Simulation summary

* RuSi (Pm-3m), dissolved Ta, rich limits set by the pure elements or spontaneous vacancies, ignoring other compounds: optB86b-vdW on r2SCAN geometries (remark: the same calculation in r2SCAN missed its lab check; may not be converged with the cell's size; this route is in doubt) Ru-rich equilibrium activation enthalpy of diffusion via V_Si, with its most stable site as the zero of energy 3.86 eV, equilibrium activation energy for diffusion by the Si vacancy mechanism, relative to its most stable site (Si-rich limit) 4.80 eV
* iridium monosilicide (Pnma), dissolved Au, chemical potentials bounded by the elemental phases or spontaneous vacancy formation, competing compounds not considered: DFT-r2SCAN (remark: this method missed its lab check) Ir-rich equilibrium activation enthalpy of diffusion via V_Si, with its most stable site as the zero of energy 3.36 eV, equilibrium activation energy for diffusion by the Si vacancy mechanism, relative to its most stable site (Si-rich limit) 7.75 eV